Calculated properties

[r2SCAN meta-GGA] Pd₅Ge (C2/m, #12), silver atom occupying a palladium lattice site (next to 2 Ge and 9 Pd), 1 in 30: substitution energy E_sub = 0.45 eV
[DFT-LDA] V₃B₂ (P4/mbm, #127), gold atom occupying a vanadium lattice site (12-fold site), 1 in 18 (remark: doubtful: it includes the strain energy of another functional's geometry): substitution energy E_sub = 1.99 eV
[r²SCAN+D4] Mg₂Cd₂ZnS₅ (Cm, #8), copper atom occupying a zinc lattice site, 1 in 5 (remark: doubtful: it includes the strain energy of another functional's geometry): substitution energy E_sub = 2.07 eV
[MACE-MPA-0 (machine-learned potential)] NbIrCo₂ (P4/mmm, #123), iron atom occupying a cobalt lattice site, 1 in 16: substitution energy E_sub = 0.21 eV
[r²SCAN+D3(BJ)] As2O3, Ge substituting for As (site 2 of 2) in a sheet, 1 in 8: substitution energy E_sub = 0.49 eV
[HSE06 hybrid DFT] α-nickel(II) molybdate (C2/m, #12), titanium atom occupying a molybdenum lattice site (site 1 of 2), 1 in 4: substitution energy E_sub = 0.90 eV
[DFT (PBEsol)] W₂Mo₄C₅Si (P3m1, #156), tin atom occupying a silicon lattice site, 1 in 4: substitution energy E_sub = 2.09 eV
[HSE06 hybrid DFT] Nb₁₄VSn (P4/mmm, #123), molybdenum atom occupying a niobium lattice site (site 3 of 5), 1 in 28 (remark: doubtful: it includes the strain energy of another functional's geometry): substitution energy E_sub = -0.11 eV
[r2SCAN meta-GGA] HfCoSi (Pnma), Nb substituting for Hf, 1 in 8: substitution energy E_sub = 0.32 eV
[r2SCAN meta-GGA] Sc₄InBiO (P2₁/m, #11), molybdenum atom occupying a scandium lattice site (site 1 of 3), 1 in 16 (remark: doubtful: the cells may be in different spin or electronic states, so their differences needn't come from the stated change): substitution energy E_sub = 2.71 eV
[r²SCAN+rVV10] CsCl-type RhIn (Pm3̄m, #221), bismuth atom occupying an indium lattice site, 1 in 16: substitution energy E_sub = 2.09 eV
[r2SCAN meta-GGA] Mn₅Si₃ (P6₃/mcm, #193), cobalt atom occupying a manganese lattice site (15-fold site), 1 in 20 (remark: doubtful: it includes the strain energy of another functional's geometry): substitution energy E_sub = -5.54 eV
[optPBE-vdW] TaIrSi (Pnma, #62), titanium atom occupying a tantalum lattice site, 1 in 8 (remark: doubtful: it includes the strain energy of another functional's geometry): substitution energy E_sub = -0.69 eV
[DFT (PBEsol)] barium orthothiosilicate (P2₁/m, #11), aluminum atom occupying a silicon lattice site, 1 in 4: substitution energy E_sub = 0.67 eV
[r2SCAN meta-GGA] ScTiCo₂ (P4/mmm, #123), niobium atom occupying a scandium lattice site, 1 in 8 (remark: doubtful): substitution energy E_sub = 0.62 eV
[r²SCAN+SOC] CdSnPAs (P1, #1), sulfur atom occupying a phosphorus lattice site, 1 in 10 (remark: doubtful: it includes the strain energy of another functional's geometry): substitution energy E_sub = -0.04 eV
[r²SCAN+D3(BJ)-ATM] Cd2ZnWO6 (P21/c), Sb substituting for Zn, 1 in 4: substitution energy E_sub = 3.10 eV
[r2SCAN meta-GGA] hexagonal potassium lithium sulphate, chlorine atom occupying an oxygen lattice site (2-fold site), 1 in 24: substitution energy E_sub = 3.16 eV
[PET-OMat-S (machine-learned potential)] La₂RhBi₄ (P4̄m2, #115), lead atom occupying a bismuth lattice site (site 2 of 3), 1 in 16: substitution energy E_sub = 0.25 eV
[SOGGA11] Li₇TaO₆ (R3, #146), arsenic atom occupying a lithium lattice site (site 1 of 3), 1 in 14 (remark: doubtful: it includes the strain energy of another functional's geometry): substitution energy E_sub = 6.38 eV
[r2SCAN meta-GGA] dimagnesium silicate (Cmc2₁, #36), palladium atom occupying a magnesium lattice site (4-fold site), 1 in 12: substitution energy E_sub = 6.00 eV
[r2SCAN meta-GGA] ScIr₂Ga₇ (Fmmm, #69), aluminum atom occupying a gallium lattice site (4-fold site), 1 in 21: substitution energy E_sub = -0.29 eV
[r²SCAN+rVV10] diarsenic triselenide (C2/m, #12), ruthenium atom occupying an arsenic lattice site (6-fold site), 1 in 12: substitution energy E_sub = -0.38 eV
[MS1] Ag2HgGeS3Te (Cm), Cl substituting for Te, 1 in 4 (remark: doubtful: it includes the strain energy of another functional's geometry): substitution energy E_sub = -0.16 eV